{"formula": "amorphous oxide with a metal composition of In:Ga:Zn = 3:1:1", "case": "O atom (bonded to 3 In and 1 Zn; 3.04 Å from the defect) at interstitial H (charge -1; as a hydroxyl; nearest metals Zn at 2.3 Å, In at 2.5 Å, Zn at 2.5 Å, In at 2.7 Å and In at 3.0 Å)", "xc": "LAK on r2SCAN geometries", "remark": "such values missed their lab check; a learned potential made the glass; metals trap two of the electrons, and in HSE06 such forms are almost never as stable as charge +1", "C_Q (e²qQ/h) of ¹⁷O [MHz]": 1.23}
{"formula": "conversion of [Hf(OH)4(H2O)2] to [Hf(C5H9NO2)(OH)4(H2O)] in water with uptake of C5H9NO2 and release of H2O", "case": "ligand, in any protonation state: L-prolinate", "xc": "ωB97M-V/C-PCM//B3LYP-D4 with no outer waters", "remark": "not checked against measurements, and ωB97M-V/SMD's mean absolute error on binding constants is 9.3 log units", "log K value for the reaction at 25 °C": 5.1}
{"formula": "lutetium-doped Hf0.5Zr0.5O2 in the polar Pca2_1 phase, Lu on 6.25% of cation sites with compensating V_O on 1.56% of O sites", "case": "Hf15Zr15Lu2O63 SQS (one configuration), (111) film strained biaxially by +2%, collective polarization reversal, anions crossing the cation planes, Pbcm-mediated", "xc": "DFT (r2SCAN)", "remark": "the same calculation in r2SCAN+rVV10 missed its lab check; real films switch at far lower fields", "intrinsic coercive field from the maximum slope of the switching path, forward [MV/cm]": 19.1, "intrinsic E_c from the steepest slope of the path (backward) [MV/cm]": 18.0}
{"formula": "cubic iridium", "sg": "#225", "case": "randomly distributed Sb_Ir substitutional defects, concentration of 2.9 per 100 host sites, no thermal vibrations, isotropic average", "xc": "PBEsol + Kubo-Greenwood", "ρ_res [μΩ cm]": 13.3, "residual resistivity per unit defect concentration [μΩ cm per % of sites]": 4.6}
{"formula": "Si(100)-(2×1) surface with all dimers doubly occupied by F (one per dimer atom)", "case": "one impact of a neutral 25 eV Ne atom, θ = 0°, impact point 0.1 Å from the uppermost Si atom, impact parameter 0.59 Å to an F at +1.5 Å and 0.10 Å to an Si at 0 Å relative to the top, T_s = 0 K, depth positive below the highest host atom, negative above", "xc": "r2SCAN molecular dynamics", "remark": "one trajectory, not a mean", "projectile kinetic energy E_k at time 32.2 fs [eV]": 3.86, "projectile kinetic energy E_k at time 48 fs [eV]": 1.26, "projectile kinetic energy E_k at time 81 fs [eV]": 1.57, "projectile kinetic energy E_k at time 97.9 fs [eV]": 1.18, "projectile kinetic energy E_k at time 119.4 fs [eV]": 1.08, "projectile kinetic energy E_k at time 158.4 fs [eV]": 1.19}
{"formula": "cubic elemental iron", "sg": "#229", "case": "diffusion of interstitial Cl, FM", "xc": "PBEsol + harmonic transition-state theory on rescaled RPBE geometries and vibrations", "remark": "not checked against measurements; the small cell strains the interstitial, raising its energy; the small cell strains the saddle, raising its energy; most of the impurity would be trapped at vacancies, so a measured diffusivity would be lower", "log₁₀ D (D in m²/s) at 100 °C": -7.7, "log₁₀ D (D in m²/s) at 400 °C": -7.5, "log₁₀ D (D in m²/s) at 800 °C": -7.4, "diffusion activation energy Q (from the slope of the Arrhenius plot at 400 °C) [eV]": 0.03, "log₁₀ of the diffusivity prefactor in m²/s at 400 °C": -7.3}
{"formula": "4H-carborundum", "case": "Cl–Mg defect pair (ClC–MgSi), 4H polytype, charge 0, spin 1/2, on the hexagonal site of C and the quasi-cubic site of Si, about C1 symmetry, nucleus: Cl with 3 Si at 2.21 to 2.47 Å and 1 Mg at 2.32 Å, part of the defect, 2.47 Å from the atom with the most spin", "xc": "r2SCAN on HSE06 geometries", "remark": "the isotropic part lacks core polarization; in a test radical the isotropic part was over 25% off the all-electron value", "Fermi contact term for ³⁵Cl [MHz]": 48.5, "anisotropic HFCC b for ³⁵Cl (A∥ = a_iso + 2b) [MHz]": 1.48}
{"formula": "bare Cu(100)", "case": "N atom (in H8NSi3; bonded to 3 Si, and to Cu of the surface) of reacted trisilylamine (split into H8NSi3 (on Cu) and H (on Cu)), coverage 0.99 per nm²", "xc": "RPBE ΔSCF on r2SCAN+rVV10 geometries", "remark": "its lab check passed, but had no case like this; other products may be lower", "E_B(N 1s) (E_F = 0, calibrated to one experimental line) [eV]": 397.87}
{"formula": "amorphous oxide with a metal composition of In:Ga:Zn = 2:1:2", "case": "In atom (with a share of the trapped electrons; neighbours O at 2.08, 2.15, 2.32, 2.33 and 2.47 Å; nearest metal In at 3.04 Å; 1.84 Å from the defect) at an O vacancy with one H 2.3 Å away (charge -1; as H on metal; the missing O was bonded to 2 In and 1 Zn; the metals nearest to the vacant site are In at 1.6 Å, In at 1.8 Å, Zn at 2.3 Å, Zn at 2.8 Å and Zn at 3.3 Å)", "xc": "HSE06 ΔSCF on r2SCAN geometries", "remark": "not checked against measurements; a learned potential made the glass; metals trap two of the electrons, and in HSE06 such forms are almost never as stable as charge +1; without the cell's charged background, about 0.2 eV higher per unit of positive charge", "ΔE_B(In 3d) with respect to the pristine-film In average [eV]": -0.41}
{"formula": "monoclinic hafnium(IV) oxide", "case": "C–In defect pair (CO–InHf), minimum-energy configuration at every charge state", "xc": "DD-r2SCAN", "remark": "not checked against measurements", "defect relaxation volume for q = 0 [Å^3]": 8.0}
{"formula": "cleavage of IrH(PF3)4* into IrH(PF3)3* and PF3* on IrSi(011) terminated by Si (axis convention b < a < c)", "xc": "harmonic transition-state theory on rev-vdW-DF2", "remark": "this method missed its lab check on barriers", "decadic logarithm of the forward rate coefficient in s⁻¹ at 200 °C": 10.7, "decadic logarithm of the forward rate coefficient in s⁻¹ at 300 °C": 11.1, "decadic logarithm of the forward rate coefficient in s⁻¹ at 400 °C": 11.3, "lg(k_rev/s⁻¹) at 300 °C, site-normalised, unit coverages": -6.6, "log₁₀ of the surface reaction probability per collision from the gas phase at 300 °C": -0.5}
{"formula": "α-cristobalite SiO2(101) with 4.9 single silanols per nm²", "case": "Y atom (in C10H10O3Y; bonded to 8 C, and to 2 O of the surface) of the adsorbed product of the step O-Y(C5H5)2* + O3 → O-Y(C5H5)(C5H5O3)* (earlier: YCp3 binds at O-H and loses Cp as CpH), coverage 0.61 per nm²", "xc": "PBEsol ΔSCF on r2SCAN+rVV10 geometries", "remark": "its lab check passed, but had no case like this; its calibration, in a metal, may not carry over; the product may have lower forms; less sure for a transition metal in a compound", "BE(Y 3d5/2) relative to E_vac of the surface prior to adsorption (single-line experimental calibration) [eV]": 162.33}